Simulation summary

[r2SCAN+SOC] BaSr2ZrAl2O9 (space group P-3m1), -0.5% biaxial strain in the (0001) plane: near-Fermi-level density of states (DOS, window half-width ≈ 0.4 eV) = 0.617 states/eV per atom, energy relative to the unstrained structure = 0.598 meV atom⁻¹, average in-plane normal stress (+ tensile, − compressive) = -1.560 GPa
[LDA] ordered Zr0.5Ti0.5Ta2Mo3 (space group C2/m, #12), pressure: 7.5 GPa: near-Fermi-level density of states (DOS, window half-width ≈ 0.4 eV) = 0.976 states/eV per atom
[r2SCAN+D3(BJ)] Nb3V2Zr (space group Imm2, #44): near-Fermi-level density of states (DOS, window half-width ≈ 0.4 eV) = 1.349 states/eV per atom
[GGA-PBEsol] Al2CoSc (space group P4/mmm, #123): near-Fermi-level density of states (DOS, window half-width ≈ 0.4 eV) = 0.737 states/eV per atom, Γ-point frequency of the computational cell's topmost phonon branch = 440.8 cm⁻¹
[AM05] ZnCuLaMg (space group Imm2, #44): near-Fermi-level density of states (DOS, window half-width ≈ 0.4 eV) = 0.547 states/eV per atom
[HSE06] CuZnPt2Ba4Sb4 (space group Imm2, #44), ε_[001] = -2%, uniaxial: near-Fermi-level density of states (DOS, window half-width ≈ 0.4 eV) = 0.135 states/eV per atom, energy relative to the unstrained structure = 3.394 meV atom⁻¹, axial stress under uniaxial loading (tensile positive) = -1.889 GPa
[HSE12] Ti2Zr3NbN6 (space group P-3m1, #164): near-Fermi-level density of states (DOS, window half-width ≈ 0.4 eV) = 0.311 states/eV per atom
[GGA-PBEsol] GaZn2Rh6Hf3 (space group Immm, #71): near-Fermi-level density of states (DOS, window half-width ≈ 0.4 eV) = 0.454 states/eV per atom, G_VRH = 44.90 GPa, Young's modulus E in the Hill approximation = 125.6 GPa, Γ-point frequency of the computational cell's topmost phonon branch = 206.6 cm⁻¹, energy of mixing ΔE_mix (reference states: HfRh2Zn and HfRh2Ga, both in space group Fm-3m) = -3.983 meV atom⁻¹, Voigt-Reuss-Hill Poisson ratio ν_VRH = 0.398
[LDA] AlMg3 (space group Fmmm, #69): near-Fermi-level density of states (DOS, window half-width ≈ 0.4 eV) = 0.389 states/eV per atom
[r²SCAN] CaAgSn (space group C2): near-Fermi-level density of states (DOS, window half-width ≈ 0.4 eV) = 0.294 states/eV per atom, Γ-point frequency of the computational cell's topmost phonon branch = 197.1 cm⁻¹
[GGA-PBEsol] ScTi (space group P-6m2), 3 + 3 superlattice: near-Fermi-level density of states (DOS, window half-width ≈ 0.4 eV) = 1.434 states/eV per atom, degree of spin polarisation around E_F = -0.51 %, max. atomic spin moment m_s = 0.299 Bohr magnetons, direction-averaged Drude plasma frequency = 2.628 eV, Drude plasma frequency for light polarized in the basal plane = 2.810 eV, Drude plasma energy ħω_p along the c axis = 2.220 eV
[PBEsol+D3] HgZn2AgMg2 (space group C2/m, #12): near-Fermi-level density of states (DOS, window half-width ≈ 0.4 eV) = 0.274 states/eV per atom
[r2SCAN+D3(BJ)] TaRb2F4 (space group Fmmm, #69): near-Fermi-level density of states (DOS, window half-width ≈ 0.4 eV) = 0.764 states/eV per atom
[HSE06] Rb2N2F (space group C2/m, #12): near-Fermi-level density of states (DOS, window half-width ≈ 0.4 eV) = 0.346 states/eV per atom
[GGA-PBEsol] AlRh (space group R-3m, #166): near-Fermi-level density of states (DOS, window half-width ≈ 0.4 eV) = 0.352 states/eV per atom, G_VRH = 112.5 GPa, Young's modulus E in the Hill approximation = 287.0 GPa, second-order elastic constant C11 = 368.6 GPa, second-order elastic constant C12 = 140.5 GPa, second-order elastic constant C13 = 132.6 GPa
[HSEsol+SOC] TiTaN2 (space group P321, #150): near-Fermi-level density of states (DOS, window half-width ≈ 0.4 eV) = 0.253 states/eV per atom
[MS-PBEl] CuTi4AgPt4 (space group Pmm2, #25): near-Fermi-level density of states (DOS, window half-width ≈ 0.4 eV) = 0.864 states/eV per atom
[BLYP] NiCoLa2O6 (space group R-3, #148): near-Fermi-level density of states (DOS, window half-width ≈ 0.4 eV) = 0.533 states/eV per atom, degree of spin polarisation around E_F = -51.73 %, max. atomic spin moment m_s = 1.136 Bohr magnetons
[LDA] AlOsO4 (space group P2_1/c, #14): near-Fermi-level density of states (DOS, window half-width ≈ 0.4 eV) = 0.544 states/eV per atom, degree of spin polarisation around E_F = -11.01 %, max. atomic spin moment m_s = 0.317 Bohr magnetons
[vdW-DF-cx] Ga2SbS (space group C2/m, #12): near-Fermi-level density of states (DOS, window half-width ≈ 0.4 eV) = 0.394 states/eV per atom
[rVV10] Pd3TeS4Se (space group R3): near-Fermi-level density of states (DOS, window half-width ≈ 0.4 eV) = 0.420 states/eV per atom, G_VRH = 26.17 GPa, Young's modulus E in the Hill approximation = 68.62 GPa, second-order elastic constant C11 = 137.8 GPa, second-order elastic constant C12 = 53.10 GPa, second-order elastic constant C13 = 39.41 GPa
[AM05] FePt2 (space group C2/m): near-Fermi-level density of states (DOS, window half-width ≈ 0.4 eV) = 0.867 states/eV per atom, degree of spin polarisation around E_F = -14.56 %, max. atomic spin moment m_s = 2.922 Bohr magnetons
[r²SCAN] MoTa2Ti2 (space group P-1, #2): near-Fermi-level density of states (DOS, window half-width ≈ 0.4 eV) = 1.174 states/eV per atom
[MS2] Nb2TiSi2 (space group P4/mbm, #127): near-Fermi-level density of states (DOS, window half-width ≈ 0.4 eV) = 0.351 states/eV per atom
[GGA-PBEsol] TaW3GeSi7 (space group P4mm, #99): near-Fermi-level density of states (DOS, window half-width ≈ 0.4 eV) = 0.189 states/eV per atom, G_VRH = 180.7 GPa, Young's modulus E in the Hill approximation = 424.2 GPa, second-order elastic constant C11 = 381.4 GPa, second-order elastic constant C12 = 145.1 GPa, second-order elastic constant C13 = 100.4 GPa
[BEEF-vdW] PdNi2Sc9 (space group Immm, #71): near-Fermi-level density of states (DOS, window half-width ≈ 0.4 eV) = 1.131 states/eV per atom, energy of mixing ΔE_mix (reference states: Sc3Ni and Sc3Pd, both in space group Immm) = 4.323 meV atom⁻¹
[HSE12s] ordered Zr2Sn0.25Ge0.75 (space group I4mm, #107): near-Fermi-level density of states (DOS, window half-width ≈ 0.4 eV) = 0.625 states/eV per atom, energy of mixing ΔE_mix (reference states: Zr2Ge and Zr2Sn, both in space group P4/nmm) = 17.97 meV atom⁻¹
[r2SCAN+SOC] Al3CuSr (space group Fmm2, #42): near-Fermi-level density of states (DOS, window half-width ≈ 0.4 eV) = 0.359 states/eV per atom
[mBEEF] PtNb2 (space group P4/nmm, #129): near-Fermi-level density of states (DOS, window half-width ≈ 0.4 eV) = 0.772 states/eV per atom
[r²SCAN] Sn2MoZrS8 (space group C2/m, #12): near-Fermi-level density of states (DOS, window half-width ≈ 0.4 eV) = 0.432 states/eV per atom
[LDA] Sc3Sb2Te (space group Immm, #71): near-Fermi-level density of states (DOS, window half-width ≈ 0.4 eV) = 0.414 states/eV per atom
[N12] GaRu2Mn (space group R-3m, #166): near-Fermi-level density of states (DOS, window half-width ≈ 0.4 eV) = 0.487 states/eV per atom, max. atomic spin moment m_s = 2.372 Bohr magnetons